Computed values

[r²SCAN] K2Ga2As2O7 (No. 164): energy spacing of the two uppermost valence bands = 0.00 eV
[r²SCAN] CsSr2BiO5 (No. 71): energy spacing of the two uppermost valence bands = 0.14 eV